[RPBE//r²SCAN+rVV10] amorphous SiO2 with 4.1 OH per nm², etch step (*O)2SiF2 + HF(g) + NH3(g) → (*O)SiF3 + *OH + NH3(g) (HF breaking the Si-O back bond, with NH3 as the proton's relay; once the site has reacted with 1 HF), at a site where one Si atom starts bonded to F at 1.57, F at 1.57, O at 1.61, O at 1.61 Å, 1.45 nm² cell (remark: not checked against measurements; a better way to the gas may need less; one patch of a glass that a learned potential made; one site of one small amorphous model; the surface is metastable, as it has a lower form): desorption energy of the volatile product = 0.29 eV
[RPBE//r²SCAN+rVV10] hydroxylated α-Al2O3(0001), with 15.3 bridging OH per nm², reaction O-H* + Sn(iPr)(NMe2)3 → O-Sn(iPr)(NMe2)2* + HNMe2 (first ligand exchange), 1.37 nm² cell (remark: not checked against measurements; includes a rearrangement after desorption): E_des of the gas-phase product = -1.46 eV
[HSE06-D3(BJ)//r²SCAN+rVV10] unpassivated β-Si3N4 (0001) surface, etch step *NH2 + *NH → *N + NH3(g) (NH3 forming from NH2 and a neighbouring NH; once the site has reacted with 3 HBr), 1.50 nm² supercell (remark: not checked against measurements; the surface is metastable, as it has a lower form): desorption energy E_des of the volatile product = 2.19 eV